Computed values

amorphous SiO₂ surface with an OH density of 4.1 nm⁻², etch step (*O)3Si(OH) + HBr(g) → (*O)3SiBr + H2O(g) (HBr replacing OH), Si site with initial Si–O bond lengths of 1.59, 1.61, 1.64 and 1.65 Å, cell area 1.45 nm² by ωB97M-V//r2SCAN+rVV10 (remark: r2SCAN+rVV10 missed its lab check on barriers; a lower path may exist; one patch of a glass that a learned potential made; one site of one small amorphous model; the surface is metastable, as it has a lower form) → E_a from the adsorbed state 1.24 eV, energy of the TS referenced to the separated reactants 0.89 eV, E_a,rev (from the adsorbed products) 0.55 eV, overall energy barrier, desorption included (largest energy rise from any state to any later state) 1.24 eV
H-terminated Si(100)-(2×1) (one H per dimer atom), etch step (*Si)2(*SiH)Si(OCH3) + HF(g) → (*Si)2SiF(OCH3) + *SiH2 (HF breaking the Si-Si dimer bond), 1.18 nm² slab model by HSE06-D3(BJ)//r2SCAN+rVV10 with a ωB97M-V cluster correction (remark: r2SCAN+rVV10 missed its lab check on barriers) → E_a (from the adsorbed state) 1.78 eV, ΔE‡ measured from the separated reactants 1.35 eV, reverse activation barrier 2.91 eV